Crystal; Case; Method; Length of the shortest bond between central Nb and ligand F [Å]; Longest center-to-ligand Nb–F distance [Å]; Nb–O separation [Å]; F-Nb-F bond angle (min.) [deg]; Largest ∠F–Nb–F [deg]; Smallest F–Nb–O valence angle [deg]
gaseous NbF4(OiPr); name: tetrafluoro(isopropoxo)niobium; ωB97X-D3(BJ); 1.861; 1.887; 1.812; 86; 164; 96